Simulation summary

compound; symmetry; case; method; remark; result
Rh4CuNiAl6; C2/m; -; DFT (PBEsol); doubtful: the cells may differ in a second way, such as a distortion that only some of them made, so their differences needn't come from the stated change; density of electronic states g(E) within roughly 0.4 eV on either side of the Fermi level 0.389 states/eV per atom
LaLu5N6; C2/m; -; DFT (r2SCAN); -; "Voigt–Reuss–Hill shear modulus 127.4 GPa; Young's modulus E in the Hill approximation 306.5 GPa; Poisson's ratio (Hill) 0.203; polycrystalline longitudinal sound velocity 5.651 km s⁻¹; transverse acoustic velocity v_T in polycrystalline form 3.449 km s⁻¹; Debye characteristic temperature from elastic data 468.5 K"
CoPt₅Ni₄ intermetallic; P4/mmm, #123; zinc-for-platinum substitution (ZnPt) (site 2 of 3), 20% Zn-doped; hybrid DFT (HSE06); -; "density of electronic states g(E) within roughly 0.4 eV on either side of the Fermi level 0.315 states/eV per atom; spin polarization P close to the Fermi level -27.62 %; net μ_spin per cell 7.827 Bohr magnetons; maximum site-projected spin moment 2.471 Bohr magnetons"
KTlTe₂ (potassium thallium telluride); I4/mcm, #140; antimony-for-tellurium substitution (SbTe), 1 in every 16 substituted; PBEsol+D3(BJ); -; "net μ_spin per cell 1.043 Bohr magnetons; maximum site-projected spin moment 0.614 Bohr magnetons"
ZrVS₄ (zirconium vanadium sulfide); Pc, #7; (010) surface plane, 6.0 Å thick; DFT (PBEsol); -; electron affinity χ 5.4 eV
(001) VOF surface; P4₁2₁2, #92; 9.1 Å thick; HSE12; -; maximum site-projected spin moment 1.650 Bohr magnetons
Ba4NiSbO8; P2/m; -; TASK; -; maximum site-projected spin moment 1.012 Bohr magnetons
La3Au2Si4; C2/m; (010) surface, 4.2 Å film; DFT (r2SCAN); -; surface formation energy 1.2 J/m2